tetragonal Ga₂PtPdBa (I-4m2); r2SCAN; mean Bader charge (Ba): 1.30 e; mean Bader charge (Pd): -0.59 e; mean Bader charge (Pt): -1.08 e; mean Bader charge (Ga): 0.19 e
Ta2WTe2Se4 (P3m1); r2SCAN+rVV10; mean Bader charge (Ta): 1.65 e; mean Bader charge (W): 0.71 e; mean Bader charge (Te): -0.33 e; mean Bader charge (Se): -0.84 e
monoclinic CoP₄O₁₁ (P2₁/c); HSE06; calculated band gap: 4.94 eV
cubic Al₂PtRu (Fm-3m); r2SCAN; electrons per atom (filled shells, Ru 4d): 7.7; band centre from the Fermi level (filled shells, Ru 4d): -3.07 eV; electrons per atom (filled shells, Pt 5d): 9.0; band centre from the Fermi level (filled shells, Pt 5d): -5.29 eV; electrons per atom (filled shells, Al 3p): 2.1; band centre from the Fermi level (filled shells, Al 3p): -5.34 eV
Ca2Pd4Ge3Sb (P-4m2); r2SCAN; field gradient Vzz (Ca): 0.62 ×10²¹ V/m²; field gradient's asymmetry (Ca): 0.35; quadrupole coupling size (Ca): 0.614 MHz; highest NQR line (Ca): 0.130 MHz; field gradient Vzz (Sb): -17.0 ×10²¹ V/m²; field gradient's asymmetry (Sb): 0.00
W2Mn21C6 (Fm-3m); r2SCAN; sizes of spin moments (with spin-orbit coupling, W): 0.36 μB; net spin moment (with spin-orbit coupling): 14.95 μB per formula unit
monoclinic Al₃CuY₃ (C2/m); r2SCAN; states at the Fermi level: 0.63 per eV per atom
orthorhombic RhCoZnO₄ (Imma); r2SCAN+U; volume: 10.2 Å³ per atom